DFT results

Ti6NiAg3Al2 (I4mm) by GGA-PBEsol -> density of states within about 0.4 eV of the Fermi level 1.078 states/eV per atom, shear modulus (Hill average) 52.27 GPa, Young's modulus (Hill average) 137.8 GPa, energy of mixing from Ti3Ni2Al and Ti3Ag2Al in the P4/mmm structure 27.38 meV/atom, Poisson's ratio (Hill average) 0.318, longitudinal speed of sound in a polycrystal 5.519 km/s